First-principles data

[r2SCAN] F2 Mg1 (space group P42/mnm, No. 136), rutile-type, tension parallel to [001] (other stress components fully relaxed) (remark: past the first instability in r2SCAN): Mg-F bond length (most elongated bond of this type) under a tensile strain of 20% = 2.187 Å, Mg-F bond length (most elongated bond of this type) under a tensile strain of 22.5% = 2.217 Å, Mg-F bond length (most elongated bond of this type) under a tensile strain of 25% = 2.248 Å, Mg-F bond length (most elongated bond of this type) under a tensile strain of 27.5% = 2.279 Å, Mg-F bond length (most elongated bond of this type) under a tensile strain of 30% = 2.310 Å, Mg-F bond length (most elongated bond of this type) under a tensile strain of 32.5% = 2.342 Å